* Fm-3m YSe(100)/F-43m AlAs(100) interface: r2SCAN+rVV10 with HSE06 band edges (remark: this method failed a lab check: a barrier's change between two metals on one substrate) n-SBH 0.528 eV, p-SBH 1.45 eV
* Pm-3m ScPt(110)/Pmc21 AlGaN2(010) [wurtzite (10-10)] interface: r2SCAN+rVV10 with HSE06 band edges (remark: this method failed a lab check: a barrier's change between two metals on one substrate) n-SBH 2.00 eV, p-SBH 2.39 eV
* film of TaGe2 on BeTe(110): r2SCAN with HSE06 band edges (remark: this method failed a lab check: a barrier's change between two contacts on one III–V crystal; this method failed a lab check: a barrier's change between two nitrides or other such compounds on Si or Ge) n-SBH 1.96 eV, p-SBH 0.453 eV
* Pm-3m TbMg(111)/P42/m La2Pd2O5(110) interface: r2SCAN+rVV10 with HSE06 band edges (remark: this method failed a lab check: a barrier's change between two metals on one substrate; 4f levels left out) n-SBH 0.656 eV, p-SBH 2.20 eV
* Fm-3m Au(110)/Pnma Sr3SiO(100) interface: r2SCAN+rVV10 with HSE06 band edges (remark: this method failed a lab check: a barrier's change between two metals on one substrate) n-SBH 0.780 eV, p-SBH -0.0968 eV
* film of Rh on ZnSe(110): r2SCAN with HSE06 band edges (remark: this method failed a lab check: a barrier's change between two contacts on one III–V crystal; this method failed a lab check: a barrier's change between two nitrides or other such compounds on Si or Ge) n-SBH 0.936 eV, p-SBH 1.35 eV
* Pmmn RuB2(100)/Pnma BaSi2O5(100) interface: r2SCAN+rVV10 with HSE06 band edges (remark: this method failed a lab check: a barrier's change between two metals on one substrate) n-SBH 3.73 eV, p-SBH 2.96 eV
* film of Zn on CdSe(10-10): r2SCAN with HSE06 band edges (remark: this method failed a lab check: a barrier's change between two contacts on one III–V crystal; this method failed a lab check: a barrier's change between two nitrides or other such compounds on Si or Ge) n-SBH -0.118 eV, p-SBH 1.53 eV
* P-6m2 LiPd(10-10)/R-3m CsICl2(01-12) interface: r2SCAN+rVV10 with HSE06 band edges (remark: this method failed a lab check: a barrier's change between two metals on one substrate) n-SBH 1.48 eV, p-SBH 1.73 eV
* P63/mcm Zr5Si3(10-11) on Pnma SnS(100): r2SCAN+rVV10 with HSE06 band edges (remark: this method failed a lab check: a barrier's change between two metals on one substrate) n-SBH 0.364 eV, p-SBH 0.865 eV
* Fm-3m HoAs(100)/I-42d ZnGeAs2(100) interface: r2SCAN+rVV10 with HSE06 band edges (remark: this method failed a lab check: a barrier's change between two metals on one substrate; 4f levels left out) n-SBH 1.05 eV, p-SBH -0.0295 eV
* Fm-3m CoSi2(110)/C2/m As2Te3(001) interface: r2SCAN+rVV10 with HSE06 band edges (remark: this method failed a lab check: a barrier's change between two metals on one substrate) n-SBH 0.275 eV, p-SBH 0.390 eV